DFT results

According to DFT-HSE06, MgCuAgZn₆ (space group Cm, No. 8) (remark: doubtful: it includes the strain energy of another functional's geometry) has a mixing enthalpy with respect to C2/m MgCu₂Zn₆ and C2/m MgAg₂Zn₆ of 7.686 meV/atom.